Crystal	Symmetry	Case	Method	Remark	Result
C15 TaCr2	-	Au-for-Ta substitution (Au_Ta), 1 out of 8	rev-vdW-DF2	doubtful: it includes the strain energy of another functional's geometry	ΔE_sub 1.03 eV
Zr3Ti2TaN6 (010) surface	C2/m	14.0 Å thick film	HISS	-	calculated E_g 0.00 eV
aluminum orthovanadate	F-43m	-	MACE-MPA-0 (machine-learned potential)	-	G_H 21.28 GPa; Young's modulus (Voigt–Reuss–Hill average) 59.36 GPa; elastic stiffness coefficient c11 112.0 GPa; elastic stiffness coefficient c12 84.89 GPa; elastic stiffness coefficient c44 28.78 GPa; ν_H 0.395
Bi2Ge3O9	P63/m	H-for-O substitution (H_O) (next to 1 Ge), 1 out of 18	DFT-LDA	-	net μ_spin per cell 1 μ_B; largest atomic spin magnetic moment 0.572 μ_B